Simulation summary

ZnTe, +3% uniaxial strain along [110], other dimensions held / DFT-PBE / strain energy: 5.728 meV per atom / stress along the uniaxial loading direction (positive for tension): 2.141 GPa
Mn2SeTe [R-3m], +1.2% shear strain between [11-20] and [1-100] / DFT-PBEsol / average nearest-neighbor distance: 2.675 Å / minimum first-shell coordination distance d_min of Se: 2.623 Å / longest Se–neighbour distance in the first coordination sphere: 2.642 Å